Compound & Case & Functional & Remark & Result \\
\hline
amorphous Ta₂O₅ surface at a coverage of 4.7 OH per nm² & C atom (in C6H15O3Ti; bonded to 3 H and C; one of 4 alike) of the adsorbed product of the step O-Ti(OiPr)3* + H2O → O-Ti(OH)(OiPr)2* + iPrOH (earlier: Ti(OiPr)4 binds at O-H and loses OiPr as iPrOH), at a coverage of 0.79/nm² & PBEsol ΔSCF on r2SCAN+rVV10 geometries & its lab check passed, but had no case like this; one small patch, and a learned potential made the glass; the surface is metastable, as it has a lower form; the product may have lower forms & C 1s core ionization energy (relative to the vacuum level of the surface with no adsorbate, calibrated using one experimental peak) 289.17 eV \\
p(2×1)-O/Mo(110) with O at 0.5 ML in 3-fold hollow sites & one impact of a neutral 25 eV Xe atom, normal incidence, aim point 0.1 Å from the highest-lying Mo, line–atom distances 1.77 Å (O, 1.1 Å above top) and 1.78 Å (O, 1.1 Å above top), 0 K slab & r2SCAN+rVV10 on r2SCAN geometries & not checked against measurements; one trajectory, not a mean & E_final − E_initial (relaxed slab + outgoing species at rest vs. untouched slab + free projectile) 0.43 eV \\
the intermediate in the aqueous cleavage of the Si-O bond of Si(OH)-O at a corner of the cage Si4O6, whose other corners bear H (a cluster model of SiO2) by H3PO4 & 3 further explicit waters, etchant at 1 mol/L, associative path; at this point: adduct & B3LYP-D4/C-PCM & - & Si-O bond distance (bond to the leaving group) 1.701 Å \\
antipolar orthorhombic (Pbca) Hf0.5Zr0.5O2 with Mg on 3.12% of the cation sites, compensating vacancies on 1.56% of the O sites and uncompensated vacancies on 1.56% of the O sites & stress-free, one quasi-random Zr16Hf15MgO62 cell & r2SCAN+rVV10 & - & ECN of O 3.4; mean O bond length 2.133 Å \\